r²SCAN+rVV10 gives C26H18N8O6 (space group P-1, triclinic) a V/N of 9.5 Å³ per atom.
r2SCAN gives Ba2ZnGe3 (space group P63/mmc) a ⟨V_Bader⟩(Ba) of 28.4 Å3, a ⟨V_Bader⟩(Zn) of 20.6 Å3 and a ⟨V_Bader⟩(Ge) of 29.7 Å3.
r2SCAN predicts that Li4SnIrO6 (space group C2, monoclinic) has a formation enthalpy of -1.79 eV atom⁻¹.
r2SCAN gives UPt (space group Cmcm, orthorhombic) an elastic stiffness C11 of 157 GPa, an elastic stiffness C12 of 101 GPa, an elastic stiffness C13 of 108 GPa, an elastic stiffness C22 of 149 GPa, an elastic stiffness C23 of 88.6 GPa and an elastic stiffness C33 of 151 GPa.